[DFT-r2SCAN] Ca2LaNbO6 (space group No. 146): elastic constant (C15) = -13.0 GPa
[DFT-r2SCAN] ScCuIn (space group No. 51): formation energy = -0.42 eV per atom